* BeZnS2 in Pmc21: DFT-HSE06 calculated smallest direct gap 4.459 eV
* tetragonal ordered Zr0.5Hf0.5Ir3 in P4/mmm: DFT (LDA) (remark: doubtful: it includes the strain energy of another functional's geometry) formation energy -0.75 eV per atom
* PbBeSnTe3 in Imm2: DFT-PBEsol density 7.189 g/cm³, mean distance to the nearest neighbour 2.841 Å, lattice constant a 4.067 Å, lattice constant b 6.182 Å, lattice constant c 13.19 Å, mean distance from the Be site to its 6 nearest neighbours 2.808 Å
* cubic Ni3MgS4 in P-43m, +3% shear strain between [001] and [110]: PET-OMat-S (machine-learned potential) energy relative to the unstrained cell 0.611 meV/atom, shear stress 0.385 GPa
* tetragonal Zn2PdTa3 in P4/mmm: PET-OMat-S (machine-learned potential) elastic constant C44 119.2 GPa, Poisson's ratio (Hill average) 0.309, longitudinal speed of sound in a polycrystal 4.438 km/s, transverse speed of sound in a polycrystal 2.334 km/s, elastic Debye temperature 307.2 K
* tetragonal Ga2CuAuTe4 in I-42m: DFT (LDA) formation energy -0.09 eV per atom
* tetragonal Pt2NbTaLa in I-4m2: DFT-PBEsol formation energy -0.43 eV per atom
* Rh2Zn4GeSi in P-6m2: DFT-PBEsol calculated band gap 0.00 eV
* tetragonal NaHS in I4/m, +1.2% biaxial strain in the (001) plane: PBEsol+D3 calculated band gap 2.89 eV
* orthorhombic Al3PAs2 in Imm2, at 2 GPa: DFT-PBEsol volume 21.5 Å³ per atom
* ScIn5N6 in P3m1: r2SCANh calculated smallest direct gap 1.129 eV
* cubic Ag3AsO4 in P-43n, +1% biaxial strain in the (001) plane: DFT-PBEsol density of states within about 0.4 eV of the Fermi level 0.317 states/eV per atom, energy relative to the unstrained cell 0.692 meV/atom, mean in-plane stress, positive in tension 0.752 GPa